Compound, Symmetry, Functional, Shear modulus [GPa], Young's modulus of elasticity [GPa], Negative ratio of transverse to axial strain, ρ [g/cc], Bulk modulus (K) [GPa], Universal anisotropy factor AU, observed
Ba2AuZn3Ga4, P-4m2, r2SCAN, 27.4, 70.4, 0.29, 7.08, 55.0, 0.49, -
NbGa3, I4/mmm, r2SCAN, 98.3, 238, 0.21, 8.00, 137, 0.16, -
VSbO4, P21/c, r2SCAN, 110, 282, 0.28, 5.95, 216, 1.3, VSbO4 (P42/mnm): density 5980 kg/m³
K2Sm2IrO7, R-3c, r2SCAN, 43.9, 113, 0.29, 6.56, 88.1, 0.18, -
rutile MoO2, P42/mnm, r2SCAN+U, 99.7, 263, 0.32, 6.13, 242, 2.1, MoO2 (P21/c): density 6470 kg/m³ (298 K)
V4C2AsS, P-6m2, r2SCAN, 127, 317, 0.25, 6.05, 212, 0.24, -
Hf3Ir2Au3, P-62m, r2SCAN, 70.8, 187, 0.32, 17.2, 176, 0.03, -
SrScS2, R-3m, r2SCAN, 50.6, 124, 0.23, 3.75, 75.5, 0.71, -
CdCON2H4Cl2, P-1, r2SCAN+rVV10, 8.2, 21.6, 0.32, 2.88, 15.8, 3.6, -
SrDy2S4, Pnma, r2SCAN, 34.7, 88.1, 0.27, 5.23, 62.8, 0.24, "density 5.29 g/cm³ (CaFe2O4 type, X-ray density)"
EuCuBi, P63/mmc, r2SCAN+rVV10, 33.2, 82.0, 0.23, 9.19, 46.9, 0.57, -
Ti5VRu4, P4/mmm, r2SCAN, 104, 265, 0.27, 7.84, 195, 0.22, -
BaCa2Ga2Ge2, Immm, r2SCAN, 37.7, 89.9, 0.19, 4.52, 48.5, 0.08, -
HfPd8, I4/mmm, r2SCAN, 59.7, 162, 0.35, 12.4, 186, 1.5, -
RbCa(CO3)F, P-62m, r2SCAN, 25.7, 66.6, 0.30, 3.16, 55.1, 0.85, -
Ti10GeSb6, P-31m, r2SCAN, 65.5, 167, 0.27, 6.83, 123, 0.47, -